Simulation summary

orthorhombic Fe3Co3Ni2 [Pmmm] / PET-OMat-S (machine-learned potential) / lowest optical phonon at the zone centre (negative if imaginary) 136.4 cm⁻¹
wurtzite HgTe [P63mc], -1.2% biaxial strain in the (11-20) plane / BLYP / lowest optical phonon at the zone centre (negative if imaginary) 18.13 cm⁻¹
rhombohedral ZnAl [R-3m], +3% biaxial strain parallel to (0001), zero out-of-plane strain / PET-OMAD-S (machine-learned potential) / lowest optical phonon at the zone centre (negative if imaginary) 144.2 cm⁻¹
Cd2Cu2S3Se [Cm] / SevenNet-l3i5 (machine-learned potential) / lowest optical phonon at the zone centre (negative if imaginary) 40.74 cm⁻¹
rhombohedral FeNi3S8 [R-3] / PET-OMat-S (machine-learned potential) / lowest optical phonon at the zone centre (negative if imaginary) 138.7 cm⁻¹
tetragonal ordered Cd0.5Zn0.5S [P-4m2] / r²SCAN / lowest optical phonon at the zone centre (negative if imaginary) 71.32 cm⁻¹
AgNbP2 [R-3m] / vdW-DF-C09 / lowest optical phonon at the zone centre (negative if imaginary) -31.43 cm⁻¹
hexagonal molybdenum phosphide [P-6m2] / r²SCAN / lowest optical phonon at the zone centre (negative if imaginary) 396.3 cm⁻¹
trigonal AlBN2 [P3m1] / LDA / lowest optical phonon at the zone centre (negative if imaginary) 306.3 cm⁻¹ / mean electronic relative permittivity 4.841
hexagonal Pd2AuNiGe2 [P-6m2] / MACE-MPA-0 (machine-learned potential) / lowest optical phonon at the zone centre (negative if imaginary) -74.54 cm⁻¹
hcp silver, +1% uniaxial deformation along [0001] / PBE / lowest optical phonon at the zone centre (negative if imaginary) 62.50 cm⁻¹
tetragonal ordered Sn0.25Si0.75 [P-4m2], using the GeSi3 cell parameters / SevenNet-l3i5 (machine-learned potential) / lowest optical phonon at the zone centre (negative if imaginary) 83.68 cm⁻¹
LaYCu2Sb4 [P4mm] / LDA / lowest optical phonon at the zone centre (negative if imaginary) 31.81 cm⁻¹
cubic AlRuO3 [Pm-3m] / PBE (remark: not the ground state) / lowest optical phonon at the zone centre (negative if imaginary) -220.7 cm⁻¹
TaNbRe2 [P2/m] / PET-MAD-S 1.6 (machine-learned potential) / lowest optical phonon at the zone centre (negative if imaginary) 98.34 cm⁻¹
hexagonal Ni3Fe3Sn2 [P-6m2] / MACE-MPA-0 (machine-learned potential) / lowest optical phonon at the zone centre (negative if imaginary) 84.84 cm⁻¹
monoclinic PbSi5Ge6 [C2] / PET-OMAD-S (machine-learned potential) / lowest optical phonon at the zone centre (negative if imaginary) 50.76 cm⁻¹
rutile titanium dioxide, +1% uniaxial deformation along [001] / GFN1-xTB (tight binding) / lowest optical phonon at the zone centre (negative if imaginary) -189.8 cm⁻¹
CuPt-ordered In0.5Ga0.5As / PBEsol / lowest optical phonon at the zone centre (negative if imaginary) 45.77 cm⁻¹
cubic HfNi4Sn [F-43m] / PET-OMat-S (machine-learned potential) / lowest optical phonon at the zone centre (negative if imaginary) -27.97 cm⁻¹
rhombohedral ordered AlTe0.5Se0.5 [R3m], using the Ga2TeSe cell parameters / LDA / lowest optical phonon at the zone centre (negative if imaginary) 57.05 cm⁻¹
BaPtIn [P-6m2] / PBEsol / lowest optical phonon at the zone centre (negative if imaginary) 48.77 cm⁻¹
gallium(II) sulfide, two-dimensional crystal / r²SCAN / lowest optical phonon at the zone centre (negative if imaginary) 72.67 cm⁻¹
Pb2MgSe2Te [P-3m1], +2.4% uniaxial strain along [0001], other dimensions held / PBEsol / lowest optical phonon at the zone centre (negative if imaginary) 48.13 cm⁻¹